Calculated properties

| Compound | Case | Theory | Remark | Enthalpy at 298 K relative to the separated reactants [kJ/mol] |
|---|---|---|---|---|
| reactant complex of the gas-phase abstraction Ru(EtCp)(dmpd) + F → Ru(cyclo[C(CH2CH2)CHCHCHCH])(dmpd) + HF | doublet; dmpd: 2,4-dimethylpentadienyl | r2SCAN-D4//ωB97X-D3(BJ) | not checked against measurements | -259.2 |
| post-reaction complex of the ligand exchange Al(C2H5)Cl2 + Zn(C2H5)2 → Al(C2H5)2Cl + Zn(C2H5)Cl in the gas phase | singlet | PBE0-D3(BJ)//ωB97X-D3(BJ) | not checked against measurements | -119.0 |
| the product complex of the gas-phase abstraction Ni(tmeda)Cl2 + Cl → Ni(CH3N(CH3)CH2CHN(CH3)CH3)Cl2 + HCl | doublet; tmeda: tetramethylethylenediamine | PW6B95-D3(BJ)//ωB97X-D3(BJ) | not checked against measurements; spin-contaminated | -115.7 |
| an intermediate of the gas-phase ligand exchange BBr3 + TiCl4 → BBr2Cl + TiBrCl3 | singlet, with both the old and the new bonds | ωB97M-V//ωB97X-D3(BJ) | not checked against measurements | 16.6 |
| reactant-side complex (gas-phase oxidative addition, Ru(CH2CHCHCH2)(CO)2 + HBr → RuH(CH2CHCHCH2)Br(CO)2) | singlet | PW6B95-D3(BJ)//ωB97X-D3(BJ) | not checked against measurements | -43.8 |
| product complex of the gas-phase abstraction Rh(cod)Cp + F → Rh(cyclo[CH2CH2CHCHCH2CHCHCH])Cp + HF | doublet; cod: 1,5-cyclooctadiene | PW6B95-D3(BJ)//ωB97X-D3(BJ) | not checked against measurements | -230.8 |
| the reactant complex of the gas-phase oxidative addition Ru(Me-amd)2(CO) + CH3OH → RuH(Me-amd)2(CH3O)(CO) | singlet; Me-amd: N,N'-dimethylacetamidinate | ωB97M-V//ωB97X-D3(BJ) | not checked against measurements | -87.1 |
| reactant complex of the gas-phase oxidative addition Ir(Me-amd)(CO)2 + SiH2Cl2 → Ir(Me-amd)(SiH2Cl)Cl(CO)2 | singlet; Me-amd: N,N'-dimethylacetamidinate | r2SCAN-D4//ωB97X-D3(BJ) | not checked against measurements | -21.7 |
| reactant complex of the gas-phase oxidative addition MoHCp(CO)2 + CH3OH → MoH2(CH3O)Cp(CO)2 | singlet | r2SCAN-D4//ωB97X-D3(BJ) | not checked against measurements | -97.8 |
| encounter complex in the gas-phase protolytic reaction of In(OH)Cl2 with H2O yielding In(OH)2Cl and HCl | singlet | PW6B95-D3(BJ)//ωB97X-D3(BJ) | not checked against measurements | -70.7 |
| reactant complex of the gas-phase protolysis Pt(CH3)2(cod) + CH3CH2OH → Pt(CH3CH2O)(CH3)(cod) + CH4 | singlet; cod: 1,5-cyclooctadiene | PBE0-D3(BJ)//ωB97X-D3(BJ) | not checked against measurements | -28.5 |
| reactant complex of the gas-phase protolysis Al(CH3CH(CH3)O)(CH3)2 + CH3OH → Al(CH3O)(CH3)2 + CH3CH(CH3)OH | singlet | PBE0-D3(BJ)//ωB97X-D3(BJ) | not checked against measurements | -81.2 |
| gas-phase PtHCl(CO)2···BH3 adduct formed prior to ligand exchange to PtH2(CO)2 and BH2Cl | singlet | r2SCAN-D4//ωB97X-D3(BJ) | not checked against measurements | -46.7 |
| the reactant complex of the gas-phase ligand exchange Ni(tmeda)Cl2 + SiH2I2 → Ni(tmeda)ClI + SiH2ClI | triplet; tmeda: tetramethylethylenediamine | ωB97M-V//ωB97X-D3(BJ) (ωB97X-V for some structures) | not checked against measurements | -32.4 |
| reactant complex of the gas-phase insertion TaH3Cp2 + SiF2 → TaH2(SiHF2)Cp2 | singlet | r2SCAN-D4//ωB97X-D3(BJ) | not checked against measurements | -69.2 |
| the reactant complex of the gas-phase oxidative addition RuCl2(CO)2 + CH3OH → RuH(CH3O)Cl2(CO)2 | singlet | r2SCAN-D4//ωB97X-D3(BJ) | not checked against measurements | -116.2 |
| the reactant complex of the gas-phase protolysis WCl2F3 + HF → WClF4 + HCl | doublet | PW6B95-D3(BJ)//ωB97X-D3(BJ) | not checked against measurements; strong spin-orbit coupling is left out | -42.2 |
| pre-reaction complex of the gas-phase insertion AlH(CH3)2 + SiHCl → Al(SiH2Cl)(CH3)2 | singlet | PBE0-D3(BJ)//ωB97X-D3(BJ) | not checked against measurements | -122.3 |
| encounter complex in the gas-phase protolytic reaction of Rh(CH3O)2F4 with CH3OH yielding Rh(CH3O)3F3 and HF | quartet | PW6B95-D3(BJ)//ωB97X-D3(BJ) | not checked against measurements | -53.3 |
| intermediate of the gas-phase ligand exchange Rh(MeCp)(chd) + Al(CH3)3 → Rh(CH3)(chd) + Al(MeCp)(CH3)2 | singlet, with both the old and the new bonds; chd: 1,3-cyclohexadiene | PBE0-D3(BJ)//ωB97X-D3(BJ) | not checked against measurements | 21.9 |
| post-reaction complex of the abstraction PtF6 + SiCl3 → PtF5 + SiCl3F in the gas phase | doublet | r2SCAN-D4//ωB97X-D3(BJ) | not checked against measurements; strong spin-orbit coupling is left out | -479.6 |
| an intermediate of the gas-phase protolysis Ru(CH2CHCH2)2(cod) + HCl → Ru(CH2CHCH2)(cod)Cl + CH3CHCH2 | singlet, whose only reacting bonds are the old Ru-C and the new H-C; cod: 1,5-cyclooctadiene | ωB97M-V//ωB97X-D3(BJ) | not checked against measurements | 59.3 |
| reactant complex of the gas-phase abstraction Rh(EtCp)(chd) + F → Rh(cyclo[C(CHCH3)CHCHCHCH])(chd) + HF | doublet; chd: 1,3-cyclohexadiene | ωB97M-V//ωB97X-D3(BJ) | not checked against measurements | -246.2 |
| intermediate of the gas-phase oxidative addition Ru(cod)(CO)2 + HCl → RuH(cod)Cl(CO)2 | singlet, with both the old and the new bonds; cod: 1,5-cyclooctadiene | PBE0-D3(BJ)//ωB97X-D3(BJ) | not checked against measurements | -29.5 |